DFT results

formula	symmetry	case	theory	remark	result
MAX-phase V2GaC	-	-	TASK	not checked against measurements	ρ₀λ product along a (constant mean free path approximation) 9.91 ×10⁻¹⁶ Ω m²; resistivity–mean free path product for transport along c, constant-λ approximation 18.7 ×10⁻¹⁶ Ω m²; directionally averaged resistivity–mean free path product, constant-λ approximation 11.8 ×10⁻¹⁶ Ω m²
F_O in amorphous In-Ga-Zn-O (In:Ga:Zn = 1:3:6)	-	O site with Ga–O = 1.82 Å and Zn–O = 1.87, 1.94 Å before defect formation, E_F = E_CBM, chemical potentials from ½F2 and ½O2	DFT-r2SCAN	a learned potential made the glass; not checked against measurements; one site in one model	formation energy in charge state +1 -0.79 eV
a-In–Ga–Zn–O with cation ratio In:Ga:Zn = 1:3:2	-	Zn atom (neighbours O at 1.88, 2.02, 2.09 and 2.09 Å; H at 1.77 Å; nearest metal Ga at 2.88 Å; 1.77 Å from the defect) at interstitial H (charge 0; as H on metal; nearest metals Zn at 1.8 Å, Ga at 2.4 Å, Ga at 2.6 Å, Ga at 3.1 Å and Ga at 3.3 Å)	DFT-r2SCAN	a learned potential made the glass; this form is never the stable one in HSE06	N_s↑ − N_s↓ in the atom's PAW sphere -0.011 electrons; on-site p spin magnetisation within the PAW radius 0.012 electrons; d-orbital spin population in the atom's PAW sphere 0.073 electrons
alpha-cristobalite SiO2 (101) surface, single silanol coverage 4.9 /nm²	-	reaction O-TaCl4* + H2O → O-TaCl3(OH)* + HCl (co-reactant's ligand exchange; following O-H* + TaCl5 → O-TaCl4* + HCl; the grafted Ta is bonded to one O and one OH of the surface), cell cross-section 1.63 nm² parallel to the surface	ωB97M-V//r2SCAN+rVV10	r2SCAN+rVV10 missed its lab check on barriers; a lower path may exist	E_a from the adsorbed state 1.08 eV; TS energy vs. separated reactants -0.09 eV; reverse activation energy from the adsorbed products 0.21 eV; energetic span δE, max(E_j − E_i) with state j after state i, desorption included 1.26 eV
Ge(110) surface with H termination	-	reaction BCl3(g) + H* → BCl2* + HCl(g) (exchange with a surface group; the two bonds swap partners) at a surface Ge atom, cell cross-section 1.36 nm² parallel to the surface	RPBE//r2SCAN+rVV10	not checked against measurements	E_a from the adsorbed state 1.94 eV; TS energy vs. separated reactants 2.09 eV; reverse activation energy from the adsorbed products 1.03 eV; energetic span δE, max(E_j − E_i) with state j after state i, desorption included 2.09 eV
hydrogenated amorphous silicon carbide (SiC:H) with 42% H (modelled as Si40C44H60)	-	reaction Si-C + HF → Si-F + H-C of one molecule with one Si-C bond, at one 1.91 Å bond picked for a low product, with the attacked Si bonded to 1 H and 3 C, and the leaving C to 1 H and 3 Si at angles of 101°, 103° and 131° to the bond	r2SCAN on r2SCAN+rVV10 geometries	not checked against measurements; the glass is a bond-switching model	reactant complex energy with respect to the isolated molecule and the empty glass -0.16 eV
AlH2(Me-amd) adsorbed on Al/Ir-terminated IrAl(110)	-	Me-amd: N,N'-dimethylacetamidinate	optB88-vdW//rev-vdW-DF2	the same calculation in rev-vdW-DF2 missed its lab check on binding energies; a bond is so stretched that an adsorbate may be little more than its pieces	harmonic Gibbs free energy of adsorption at 10 Pa and 200 °C -2.38 eV; harmonic Gibbs free energy of adsorption at 10 Pa and 300 °C -2.11 eV; harmonic Gibbs free energy of adsorption at 10 Pa and 400 °C -1.84 eV
amorphous HfO2 with 6.7 OH per nm²	-	reaction SiMe3(NMe2) → SiMe3* + NMe2* (with further changes of bonds; SiMe3(NMe2) = (dimethylamino)trimethylsilane), 1.19 nm² cell	HSE06-D3(BJ)//r2SCAN+rVV10	r2SCAN+rVV10 missed its lab check on barriers; one patch of a glass that a learned potential made	activation barrier relative to the adsorbed state 1.55 eV; apparent activation energy relative to the separated reactants 0.28 eV
Al(CH3CH(CH2)CH3)2(acac) adsorbed on Al-terminated θ-CuAl2(001)	-	acac: acetylacetonate	RPBE//rev-vdW-DF2	the same calculation in rev-vdW-DF2 missed its lab check	adsorption energy ΔE_ads (exothermic negative) 0.09 eV; formation energy referenced to solid Al and gas-phase CH4, H2O and H2 11.01 eV
hexagonal CsK2	P63/mmc, #194	structure optimized with r2SCAN	DFT-PBEsol	-	ρ₀λ product along a (constant mean free path approximation) 39.4 ×10⁻¹⁶ Ω m²; resistivity–mean free path product for transport along c, constant-λ approximation 34.4 ×10⁻¹⁶ Ω m²; ρλ product (constant mean free path, from the direction-averaged conductivity) 37.6 ×10⁻¹⁶ Ω m²
bare (110)-oriented tungsten surface	-	C atom (bonded to O and 2 C, and to W of the surface) of intact adsorbed acetone, coverage 0.88 × 10¹⁴ cm⁻²	RPBE ΔSCF on r2SCAN+rVV10 geometries	its lab check passed, but had no case like this	C 1s core-level binding energy (CLBE, Fermi-level reference, aligned to one measured peak) 285.12 eV
cubic SiC (silicon carbide)	F-43m, #216	sulfur on a carbon site at an antiphase domain boundary lying on (110), translated along the interface relative to the ideal geometry, total charge 0	DFT-r2SCAN	the charge may not stay on the guest	d_min(S–X) at the site nearest the fault plane, X = any neighboring atom 1.795 angstrom; nearest-neighbor distance of S far from the fault 2.203 angstrom; relaxation volume far from the fault 9.6 Å^3
amorphous In-Ga-Zn oxide (In:Ga:Zn = 2:3:1)	-	In atom (bonded to 6 O at 2.12 to 2.22 Å), defect-free, quenched sample 2	DFT-r2SCAN	such values missed their lab check, which had only other elements; a learned potential made the glass	¹¹⁵In quadrupolar coupling constant C_Q 120 MHz; quadrupolar asymmetry parameter η_Q 0.20
abstraction AlF3(g) + SiCl3(g) → AlF2(g) + SiCl3F(g)	-	-	PBE0-D3(BJ)//ωB97X-D3(BJ)	-	298 K reaction enthalpy 1.6 kJ mol⁻¹
reactant complex of the gas-phase ligand exchange TiCpCl3 + AlH3 → TiHCpCl2 + AlH2Cl	-	spin-zero state	PBE0-D3(BJ)//ωB97X-D3(BJ)	not checked against measurements	enthalpy relative to the separated reactants at 298 K -52.4 kJ mol⁻¹
β-Ga2O3 (C2/m) with W on 1.67% of the Ga sites (6.3×10²⁰ cm⁻³)	-	periodic array of neutral dopants, site beside 6 O, at the undoped r2SCAN lattice, site symmetry m, no spin-orbit coupling	TASK on r2SCAN geometries	not checked against measurements	computed mean energy of the second-lowest majority-spin W d level in the gap (above the valence band edge) 3.87 eV; computed bottom of the second-lowest majority-spin W d level in the gap (above the valence band edge) 3.86 eV; computed top of the second-lowest majority-spin W d level in the gap (above the valence band edge) 3.88 eV; filling of the second-lowest majority-spin W d level in the gap 100 %; share on W of the second-lowest majority-spin W d level in the gap 79 %
CH3CH2OH* + F* -> CH3CH2O* + HF* on Rh (111)	-	-	RPBE//rev-vdW-DF2	a lower minimum lies just before the saddle; the top lies below the separated reactants or products	barrier height from the separately adsorbed reactants -0.05 eV
a-In–Ga–Zn–O with cation ratio In:Ga:Zn = 3:1:2	-	In atom (bonded to 5 O; 2.76 Å from the defect) at interstitial H (charge -1; as a hydroxyl; nearest metals Zn at 2.3 Å, Zn at 2.5 Å, In at 2.8 Å, In at 2.8 Å and Zn at 2.9 Å)	DFT-r2SCAN	such values missed their lab check, which had only other elements; a learned potential made the glass; it may ionize in a larger cell; metals trap two of the electrons, and in HSE06 such forms are almost never as stable as charge +1	¹¹⁵In quadrupolar coupling constant C_Q 181 MHz; quadrupolar asymmetry parameter η_Q 0.76
a-In–Ga–Zn–O with cation ratio In:Ga:Zn = 2:1:2	-	O atom (bonded to 1 In, 1 Ga and 2 Zn; 2.51 Å from the defect) at an O vacancy (charge 0; the missing O was bonded to 2 In and 2 Zn; nearest metals Zn at 1.6 Å, Zn at 1.7 Å, In at 1.9 Å, In at 2.6 Å and Ga at 3.4 Å)	LAK on r2SCAN geometries	such values missed their lab check; a learned potential made the glass	¹⁷O quadrupolar coupling constant C_Q -2.32 MHz
gas-phase RhCl2(NH2) fragmenting into RhCl(NH2) and atomic chlorine	-	-	ωB97M-V//ωB97X-D3(BJ)	not checked against measurements; a ground state's spin is unsure	D_0 2.65 eV
c-silicon	-	H_i–Ge_Si complex, spin magnetic moments of 1 and 0 μB in charge states 0 and -1, respectively, metastable in charge state 0	DFT-r2SCAN	one charge is never the lowest (negative U); such energies were too low in their lab check	vertical transition energy for radiative electron capture, initial charge state 0 0.41 eV; E_abs for electron photoemission to the conduction band from q = -1 (vertical) 0.64 eV; vertical photoluminescence energy for hole capture at charge -1 0.14 eV; vertical optical transition energy for hole ionization at q = 0 0.36 eV
Mo (110), bare	-	full inhibitor layer of C6H6 (bound by C6H6 → C6H5* + ½ H2), 1.54 nm² supercell, coverage of 2.6 molecules/nm²	rev-vdW-DF2//r2SCAN+rVV10	r2SCAN+rVV10 missed its lab check on layers' densities and losses	mean ΔE_r per molecule -1.63 eV; reaction energy for reinstating the most weakly bound molecule in the layer -1.44 eV
rock-salt ScAs	Fm-3m	r2SCAN structure	r2SCAN + Boltzmann transport with a constant relaxation time	this method missed its lab check on Hall coefficients for a constant mean free path; the mean Hall coefficient's sign depends on the scattering that is assumed	295 K ordinary Hall coeff. (low field, − for electrons, + for holes) 4.19 ×10⁻¹⁰ m³/C
missing oxygen atom in amorphous Ga-Zn oxide with an Ga-to-Zn atomic ratio of 1:5	-	E_F at CBM, ½O2 as reference state, 150-atom structure no. 3	DD-PBE0	a learned potential made the glass; not checked against measurements	E_f + E_m (lowest formation energy, long-range migration barrier), q = +2 5.71 eV